Simulation summary

- monoclinic ordered Ba0.5Sr0.5CaAg (C2/m), 2 + 2 superlattice: r²SCAN average distance between Sr and its 14 nearest neighbours 3.789 Å, average distance between Ba and its 14 nearest neighbours 3.866 Å